Calculated properties

## bare Ru(0001), HfCl4 adsorbed on a full inhibitor layer of 1-octanethiol (bound by OctSH → C8H17S* + ½ H2; 5.7 per nm²), less one molecule per cell,, 1.57 nm² cell, gas at 10 Pa
transition-state theory on r2SCAN+rVV10 results
remark: not checked against measurements; it binds more strongly between the inhibitors; rates may be too high at low temperature; the reference layer relaxed to a lower form; with estimated vibrations
log10 of the equilibrium fractional coverage of the molecular (non-dissociated) precursor state at 250 °C, ignoring its reactions: -10.1

## OH-terminated amorphous SiO2 (4.1 OH nm⁻²), reaction AlHMe2 → AlC2H6* + H* (AlHMe2 = hydridodimethylaluminium) at a full inhibitor layer of (dimethylamino)trimethylsilane (bound by SiMe3(NMe2) + H* → SiC3H9* + C2H7N; 2.8 per nm²), lateral cell area: 1.45 nm²
optB88-vdW//r2SCAN+rVV10 results
remark: not checked against measurements; one patch of a glass that a learned potential made; the slab has a lower form
transition-state energy relative to the separated reactants: -0.10 eV
ETS − EIS, with the adsorbed state as initial state (IS): 0.69 eV
change in transition-state energy due to the inhibitor (inhibited − uninhibited, most favorable site on each): 0.08 eV
reaction energy to the adsorbed products, relative to the separated reactants: -2.17 eV

## native oxide of Co metal (wurtzite CoO(0001) model, 5.7 bridging OH groups per nm²), reaction O-H* + Mo(C6H6)2 → O-Mo(C6H6)(C6H6·H)*, lateral cell area: 1.40 nm²
HSE06-D3(BJ)//r2SCAN+rVV10 results
remark: r2SCAN+rVV10 missed its lab check on barriers; a lower path may exist; a structure isn't fully relaxed
transition-state energy relative to the separated reactants: 1.06 eV

## bare W(110), MoCl5 adsorbed on a full inhibitor layer of CF3C2H4SH (bound by CF3C2H4SH → C3H4SF3* + ½ H2; 6.1 per nm²), 1.48 nm² cell, gas at 10 Pa
transition-state theory on r2SCAN+rVV10 results
remark: not checked against measurements; with estimated vibrations
log10 of the equilibrium fractional coverage of the molecular (non-dissociated) precursor state at 400 °C, ignoring its reactions: -11.0

## pristine TiN(100), MoCl5 adsorbed on a full inhibitor layer of phenylphosphonic acid (bound by PhPO3H2 → PC6H6O3* + ½ H2; 4.5 per nm²), less one molecule per cell,, 1.78 nm² supercell, gas pressure 10 Pa
transition-state theory on r2SCAN+rVV10 results
remark: not checked against measurements; each molecule is taken to wait as the bound ion; the adsorbed precursor is ionized, so this holds only at about one per cell; with estimated vibrations
log10 of the equilibrium fractional coverage of the molecular (non-dissociated) precursor state at 400 °C, ignoring its reactions: 0.0

## hydroxyl-covered (-111) face of monoclinic-phase HfO2 with 2.3 singly coordinated and 2.3 bridging OH species per nm², reaction O-H* + MoCl5 → O-MoCl4* + HCl (with that O pulled off the surface), 1.31 nm² supercell, gas pressure 10 Pa
transition-state theory on HSE06-D3(BJ)//r2SCAN+rVV10 results
remark: r2SCAN+rVV10 missed its lab check on sticking probabilities; a lower path may exist; includes a rearrangement of the surface; other bonds change too; with estimated vibrations
Arrhenius activation energy of the reaction from the adsorbed state at 250 °C: 1.34 eV
log10 of the rate constant from the adsorbed state in s⁻¹ at 250 °C: 0.1

## OH-terminated amorphous Al2O3 (7.2 OH nm⁻²), reaction O-[C3H9Si]* + InCp → O-In* + [C3H9Si]C5H5 (InCp = (cyclopentadienyl)indium) at a full inhibitor layer of (dimethylamino)trimethylsilane (bound by SiMe3(NMe2) + H* → SiC3H9* + C2H7N; 2.7 per nm²), less one molecule per cell,, 1.11 nm² supercell, gas pressure 10 Pa
transition-state theory on optB88-vdW//r2SCAN+rVV10 results
remark: not checked against measurements; one patch of a glass that a learned potential made; the slab has a lower form; with estimated vibrations
base-10 logarithm of the per-site net rate in s⁻¹ at 150 °C, assuming no competing reactions: -16.4
base-10 logarithm of the per-site net rate in s⁻¹ at 250 °C, assuming no competing reactions: -13.2
base-10 logarithm of the per-site net rate in s⁻¹ at 350 °C, assuming no competing reactions: -11.0

## (2×1) oxygen-covered Mo(110) surface (½ ML in threefold sites), reaction Ru(tmm)(CO)3 → RuC6H6O2* + CO* (Ru(tmm)(CO)3 = tricarbonyl(trimethylenemethane)ruthenium) at a full inhibitor layer of aniline (bound by aniline → C6H6N* + ½ H2; 3.9 per nm²), 1.82 nm² supercell, gas pressure 10 Pa
transition-state theory on r2SCAN+rVV10 results
remark: not checked against measurements; a higher saddle may lie on the way; from a constrained structure, not a true saddle; the inhibitors move aside, over an unknown barrier; the product can fall back, so it assumes a further step that takes 1 s; with estimated vibrations
base-10 logarithm of the per-site net rate in s⁻¹ at 150 °C, assuming no competing reactions: -35.2
base-10 logarithm of the per-site net rate in s⁻¹ at 250 °C, assuming no competing reactions: -31.4
base-10 logarithm of the per-site net rate in s⁻¹ at 350 °C, assuming no competing reactions: -28.8

## clean Cu(110), MoCl5 adsorbed on a full inhibitor layer of (dimethylamino)trimethylsilane (bound by SiMe3(NMe2) → SiC5H14N* + ½ H2; 1.9 per nm²), less one molecule per cell,, lateral cell area: 1.08 nm²
r2SCAN+rVV10 results
remark: not checked against measurements; the inhibitors move aside, over an unknown barrier
molecular adsorption energy (negative if bound): -5.48 eV

## β-Si3N4(0001) with 6.0 OH and 6.0 NH per nm², carrying the product of O-H* + Mo(NMe2)4 → O-Mo(NMe2)3* + HNMe2, reaction Mo(NMe2)3* + H2 → MoH(NMe2)2* + HNMe2, 1.50 nm² cell
HSE06-D3(BJ)//r2SCAN+rVV10 results
remark: not checked against measurements; a bond of the adsorbed molecule is much longer than in the gas; the precursor's own reaction is doubtful; the slab has a lower form
ETS − EIS, with the adsorbed state as initial state (IS): 0.92 eV

## hydroxylated (0001) face of hexagonal wurtzite ZnO with OH in bridging positions at 5.6 groups per nm², reaction [C6H6N]* + MoO2Cl2 → Cl* + [C6H6N]MoO2Cl at a full inhibitor layer of aniline (bound by aniline + OH* → C6H6N* + H2O; 4.9 per nm²), less one molecule per cell,, lateral cell area: 1.44 nm²
r2SCAN+rVV10 results
remark: not checked against measurements; an unconfirmed saddle; the polar slab has an unscreened field
transition-state energy relative to the separated reactants: -0.60 eV
ETS − EIS, with the adsorbed state as initial state (IS): 0.06 eV

## amorphous WO3 with an OH density of 4.1 nm⁻², as a model of native W oxide, reaction Ru(chd)(CO)3 → Ru(chd)(CO)2* + CO (Ru(chd)(CO)3 = tricarbonyl(1,3-cyclohexadiene)ruthenium), 1.46 nm² supercell, gas pressure 10 Pa
transition-state theory on r2SCAN+rVV10 results
remark: this method missed its lab check on sticking probabilities; a lower path may exist; one patch of a glass that a learned potential made
base-10 logarithm of the per-site net rate in s⁻¹ at 150 °C, assuming no competing reactions: -11.9
base-10 logarithm of the per-site net rate in s⁻¹ at 250 °C, assuming no competing reactions: -9.6
base-10 logarithm of the per-site net rate in s⁻¹ at 350 °C, assuming no competing reactions: -8.0
base-10 logarithm of the per-site net rate in s⁻¹ at 450 °C, assuming no competing reactions: -6.8

## amorphous MoO3 with 4.1 OH per nm² (a model of molybdenum's native oxide), reaction O-[C3H9Si]* + Ru(EtCp)2 → O-Ru(EtCp)* + [C3H9Si]EtCp (Ru(EtCp)2 = bis(ethylcyclopentadienyl)ruthenium) at a full inhibitor layer of (dimethylamino)trimethylsilane (bound by SiMe3(NMe2) + H* → SiC3H9* + C2H7N; 2.7 per nm²), 1.46 nm² cell, gas at 10 Pa
transition-state theory on r2SCAN+rVV10 results
remark: not checked against measurements; a higher saddle may lie on the way; a structure isn't fully relaxed; from a constrained structure, not a true saddle; one patch of a glass that a learned potential made; with estimated vibrations
log10 of the attempt frequency for reaction from the adsorbed state in s⁻¹ at 250 °C: 13.2

## disordered RuO2 layer on Ru(0001), with 3.8 OH per nm² (a model of ruthenium's native oxide), reaction O-H* + RuCp2 → O-Ru(C5H5)* + CpH (RuCp2 = bis(cyclopentadienyl)ruthenium), 1.57 nm² cell
rev-vdW-DF2//r2SCAN+rVV10 results
remark: not checked against measurements; its electronic state is in doubt; one patch of a glass that a learned potential made
reaction energy to the adsorbed products, relative to the separated reactants: -0.36 eV
energy of the separated products relative to the separated reactants: 0.93 eV
reaction energy from the separated reactants to the separated products, with the surface annealed: 0.44 eV
by-product desorption energy: 1.29 eV

## bare NiSi(010), in the setting Pnma, whose b is the shortest axis versus amorphous SiO2 with 4.1 OH per nm², initial uptake of bis(cyclopentadienyl)ruthenium with no inhibitor, precursor pressure of 10 Pa
transition-state theory on optB88-vdW//r2SCAN+rVV10 (no better than guessing on published processes) results
remark: r2SCAN+rVV10 missed its lab check on sticking probabilities; first steps on ideal surfaces, not a film's selectivity; one patch of a glass that a learned potential made; the slab has a lower form; this approach missed its lab check on selectivity; uptake on NiSi(010) may be too high
log₁₀(r(NiSi(010))/r(SiO2)), T = 150 °C: 14.4
log₁₀(r(NiSi(010))/r(SiO2)), T = 250 °C: 11.6
log₁₀(r(NiSi(010))/r(SiO2)), T = 350 °C: 9.4